Calculated properties

Cs2SnCl2I2 (I4/mmm)
functional: PBEsol+D3
calculated VBM–CBM gap: 1.5 eV
experimental value: optical gap = 2.62 eV (powder, diffuse reflectance)

AsSeCl (P3m1, #156), ultrathin sheet, 1 layer thick
functional: rev-vdW-DF2
calculated VBM–CBM gap: 1.5 eV

V3CrSe8 (R-3m, #166), ultrathin sheet, 2L
functional: DFT-r2SCAN
calculated VBM–CBM gap: 0.0 eV

ordered ZnSe0.5Te0.5 (P3m1, #156)
functional: DFT-HSE06
calculated VBM–CBM gap: 1.5 eV
experimental value: ZnSe0.5Te0.5 (alloy, F-43m): band gap = 2.12 eV

YAuIn (P-62m), (10-10) surface, 19.8 Å film
functional: MVS
calculated VBM–CBM gap: 0.0 eV

ordered RhZn2Ge0.5Si0.5 (11-20) (P-6m2, #187), d_slab = 4.1 Å
functional: DFT-r2SCAN
calculated VBM–CBM gap: 0.0 eV

Mg3RhAg2 (101) (P4/mmm, #123), d_slab = 9.1 Å
functional: MS1
calculated VBM–CBM gap: 0.0 eV

Sc2PdCu2, (110) film, about 12 Å thick (on the ordered crystal's own axes), with Au for the outermost Cu
functional: DFT-HSE06
calculated VBM–CBM gap: 0.0 eV